Computed values

At the PET-MAD-S 1.6 (machine-learned potential) level, AsBa2F2PRu2 (space group Imma, No. 74) shows an E_form of -2.18 eV per atom.

According to DFT (PBEsol), GeMoSi (space group P3212, No. 153) has an E_form of -0.37 eV per atom.

According to r2SCAN meta-GGA, Au3Bi2FrK2 (space group R-3m, No. 166) has an E_form of -0.46 eV per atom.

At the r2SCAN meta-GGA level, La2FePdO6 (space group R-3) (remark: not the ground state) shows an E_form of -2.44 eV per atom.